Calculated properties

Calculations on Nd-doped monoclinic ZrO2 (P21/c) with Nd on 12.5% of cation sites and charge-compensating vacancies on 3.12% of O sites (fully relaxed, single Zr28Nd4O62 SQS) with r2SCAN (remark: not checked against measurements) yield a mean optical permittivity of 4.73. With LDA, we obtain for polar o-ZrO2 with 12.5% of the cations replaced by Cr and 3.12% of the O sites left vacant as compensation (fully relaxed, single Zr28Cr4O62 SQS) (remark: not checked against measurements) a mean optical permittivity of 5.83. Calculations on monoclinic (P21/c) ZrO2 with La on 6.25% of the cation sites and Nb on 6.25% of the cation sites (stress-free, one quasi-random Zr28La2Nb2O64 cell) with HSE06 (remark: not checked against measurements) yield a mean optical permittivity of 4.56. With r2SCAN, we obtain for the P21/c monoclinic phase of HfO2 with In dopants on 12.5% of cation sites and Ta co-dopants on 12.5% (fully relaxed, single Hf24In4Ta4O64 SQS) (remark: not checked against measurements) a mean optical permittivity of 4.64.